First-principles data

## MnCo2Rh6 in P-31m
DFT (r2SCAN) results
modulus of rigidity: 122 GPa
elastic modulus (E): 312 GPa